First-principles data

DFT-LDA run on In₃SbP₂As₂ (Amm2) (remark: doubtful: it includes the strain energy of another functional's geometry) finished: energy of formation = 0.02 eV/atom
HSE06 hybrid DFT run on B₃N₂P (I4̄m2), under uniaxial strain of -2.4% in the [110] direction, other dimensions fixed finished: calculated band gap = 1.80 eV